DFT results

[r2SCAN+rVV10] amorphous SiO₂ surface bearing 4.1 OH groups per nm², MoOF4 adsorbed on a full inhibitor layer of (dimethylamino)trimethylsilane (bound by SiMe3(NMe2) + H* → SiC3H9* + C2H7N; 2.8 per nm²), supercell area of 1.45 nm² (remark: one patch of a glass that a learned potential made; the slab has a lower form): minimum Mo(molecule)–C(inhibitor) distance = 3.11 Å, Mo height of the precursor above the pristine layer's top heavy atom = 0.6 Å, q_Bader of the adsorbed molecule = -0.06 e
[r2SCAN+rVV10] bare Cu(111) slab, MoO2Cl2 adsorbed on a full inhibitor layer of acetylacetone (enol) (bound by Hacac → C5H7O2* + ½ H2; 2.7 per nm²), supercell area of 1.48 nm² (remark: the adsorbed precursor is ionized, so this holds only at about one per cell): minimum Mo(molecule)–C(inhibitor) distance = 3.46 Å, Mo height of the precursor above the pristine layer's top heavy atom = 2.6 Å, q_Bader of the adsorbed molecule = -0.46 e
[r2SCAN+rVV10] clean (100) surface of TiN, MoO2Cl2 adsorbed on a full inhibitor layer of 3-hexyne (bound by hexyne → C6H9* + ½ H2; 2.8 per nm²), supercell area of 1.78 nm² (remark: its electronic state is in doubt): minimum Mo(molecule)–C(inhibitor) distance = 2.07 Å, minimum O(molecule)–Ti(surface) distance = 1.80 Å, Mo height of the precursor above the pristine layer's top heavy atom = -2.2 Å, q_Bader of the adsorbed molecule = -0.97 e
[r2SCAN+rVV10] amorphous Al₂O₃ surface bearing 7.2 OH groups per nm², MoO2Cl2 adsorbed on a full inhibitor layer of benzotriazole (bound by benzotriazole + OH* → C6H4N3* + H2O; 3.6 per nm²), supercell area of 1.11 nm² (remark: one patch of a glass that a learned potential made; the slab has a lower form): minimum Mo(molecule)–C(inhibitor) distance = 3.73 Å, Mo height of the precursor above the pristine layer's top heavy atom = 1.4 Å, q_Bader of the adsorbed molecule = -0.02 e